Simulation summary

Task: estimate the r2SCAN result for the (110) surface of Cu4As (space group I4/m) (4.1 Å film).
Answer: surface energy 1.68 J/m2

Task: estimate the HISS result for Pb substituting for Sb in RbLi2SbBr6 (space group R-3) (1 in 4).
Answer: computed widest gap near the Fermi level 3.177 eV, net spin moment of the cell 1 μB and largest spin moment on one atom 0.202 μB

Q: What does WC give for the (11-20) face of trigonal BaLaPd2Sb2 (space group #164) (d_slab = 9.1 Å)?
A: The work function is 3.14 eV.

Q: What does r2SCAN give for monoclinic La3Mo2WN6 (space group #12)?
A: The mean distance from Mo to its 4 nearest neighbours is 2.029 Å and the mean distance from W to its 4 nearest neighbours is 2.002 Å.